* 3-fold coordinated VO in polar-phase HfO2 for Δμ(O) = −2 eV: r²SCAN (Freysoldt) thermal depth of the first trapped electron 2.23 eV, relaxation energy of the first added electron 1.04 eV, U_eff 0.528 eV, EB 0.000 eV